Computed values

formula, symmetry, functional, result, expt.
LiAsSe2, Cc, r2SCAN+rVV10, crystallographic density D_x 4.53 g/cm³; energy above the convex hull of competing phases -22 meV per atom; cohesive energy of the solid 3.16 eV/atom, -
LiCo2FeO6, "P1, #1", r2SCAN+U, crystallographic density D_x 5.04 g/cm³; energy above the convex hull of competing phases 114 meV per atom, -
LiSi8, "P-6m2, #187", r2SCAN, crystallographic density D_x 2.32 g/cm³; energy above the convex hull of competing phases 106 meV per atom; cohesive energy of the solid 4.27 eV/atom; N(E_F) 0.27 per eV per atom, -
RbPtBr3, "C2/m, #12", r2SCAN+rVV10, crystallographic density D_x 5.24 g/cm³; energy above the convex hull of competing phases 121 meV per atom; cohesive energy of the solid 3.23 eV/atom, -
LiPbAs, "P6_3mc, #186", r2SCAN, crystallographic density D_x 5.36 g/cm³; energy above the convex hull of competing phases 79 meV per atom; cohesive energy of the solid 2.77 eV/atom, -
Sc2NS, P63/mmc, r2SCAN, crystallographic density D_x 3.93 g/cm³; energy above the convex hull of competing phases 36 meV per atom; cohesive energy of the solid 6.07 eV/atom; N(E_F) 0.42 per eV per atom, -
SnF2, "Fm-3m, #225", r2SCAN, crystallographic density D_x 5.27 g/cm³; cohesive energy of the solid 3.93 eV/atom, "SnF2 (C2/c): cohesive energy 3.81 eV per atom (heats of formation); SnF2 (monoclinic, C2/c): density 4.875 g/cm³ (single crystal, 293 K, X-ray)"
Hg2MoO4, "P2/c, #13", r2SCAN+rVV10, crystallographic density D_x 7.15 g/cm³; energy above the convex hull of competing phases 51 meV per atom; cohesive energy of the solid 4.05 eV/atom, -